First-principles data

Q: What does rMS-RPBEl give for cubic ScHfCuGa (F-43m, cubic)?
A: The computed band-gap energy is 0.00 eV.

Task: estimate the HSEsol result for the (001) surface of Rh8Sn (I4/mmm) (5.8 Å film).
Answer: computed band-gap energy 0.00 eV

Task: estimate the rev-vdW-DF2 result for triclinic ordered Hf0.25Zr0.75Se2 (P1, triclinic).
Answer: computed band-gap energy 0.62 eV

Q: What does HSE06 give for the (10-10) surface plane of hexagonal ScTi2Zn6 (P6/mmm, hexagonal) (6.4 Å thick film)?
A: The computed band-gap energy is 0.00 eV.

Task: estimate the PBEsol result for the (100) surface plane of tetragonal Ba2InO3Cl (P4/nmm, tetragonal) (6.3 Å thick film).
Answer: computed band-gap energy 1.55 eV

Q: What does PBEsol give for the (100) surface plane of monoclinic iridium monosilicide (P21/c, monoclinic) (8.4 Å thick film)?
A: The computed band-gap energy is 0.00 eV.

Task: estimate the HSE06 result for the (100) surface of LaAg2Al2 (I4/mmm) (6.7 Å film).
Answer: computed band-gap energy 0.00 eV

Q: What does HSE03 give for monoclinic In2AlGaSe4 (Pm, monoclinic)?
A: The computed band-gap energy is 1.27 eV.

Q: What does HSE12 give for orthorhombic Rb2AgNbS4 (Fddd, orthorhombic)?
A: The computed band-gap energy is 3.46 eV.

Q: What does evGW0@r²SCAN give for La2SnO5 (Pbam)?
A: The computed band-gap energy is 4.10 eV.

Q: What does r2SCAN give for the (110) surface plane of tetragonal ruthenium monoboride (I41md, tetragonal) (9.0 Å thick film)?
A: The computed band-gap energy is 0.00 eV.

Experimentally, Nb3Te (Pm-3n) has a band gap of 0 eV (A15, a metal, no gap).
Q: What does M06-SX give for Nb3Te (Pm-3n)?
A: The computed band-gap energy is 0.00 eV.